Simulation summary

| formula | space group | theory | result |
|---|---|---|---|
| BaZr(BO3)2 | R-3 | r2SCAN | number of 2p electrons per oxygen atom in filled states 5.0; centroid of the occupied O 2p PDOS (E_VBM = 0) -2.65 eV |
| C12H21CuN2Si | P-1 | r2SCAN+rVV10 shifted to the HSE06 gap | E_onset (direct absorption, α = 1/μm) 4.29 eV; computed onset–gap separation (E_onset − E_gap) 0.00 eV; E_onset (direct absorption, α = 10/μm) 4.32 eV; α_direct at λ = 589 nm 0.00 per μm; ideal solar cell efficiency for a 0.5 μm thick absorber with direct absorption only 0.0 % |
| B2 RhAl | Pm-3m | r2SCAN | incompressibility 216 GPa |
| Y2CuGa2Ge | P-6m2 | r2SCAN | absorptive part ε_2 of the interband dielectric function averaged from 800 to 2500 nm 24 |